| Formula | System | Functional | Remark | Result |
|---|---|---|---|---|
| N dangling bond backed by two Si in which S replaces the N, close to the interface of Si₃N₄ and the polar faces of GaN | 2.5 Å deep in a-Si₃N₄ on N-face GaN (000-1), interface 2 | HISS | one site in one model; the same calculation in HSE06 missed its lab check | Fermi level position above the GaN VBM where the stable charge state changes between +2 and 0 1.78 eV |
| V_N near the Al₂SiO₅/GaN(0001) interface | depth 1.5 Å in GaN, interface 1 = Ga-polar (0001) GaN meeting Al₂SiO₅, 4 Ga nearest neighbours | HISS | one site in one model; a metastable level in HSE06; the defect moves or rebonds away from this site; includes a wider rearrangement of the stack; not converged with the cell's size; the same calculation in HSE06 missed its lab check | Fermi level position above the GaN VBM where the stable charge state changes between +3 and +2 3.13 eV; Fermi level position above the GaN VBM where the stable charge state changes between +2 and +1 2.59 eV |
| interstitial H atom near the interface of SiO₂ with GaN(1-100) | 3.5 Å inside a-SiO₂ from interface 2, coordinated by 1 O (q = +1) or 1 Si (q = -1) | TASK | one site in one model; one charge is only metastable; its depth differs with its charge; the same calculation in HSE06 missed its lab check | Fermi level position above the GaN VBM where the stable charge state changes between +1 and 0 4.12 eV |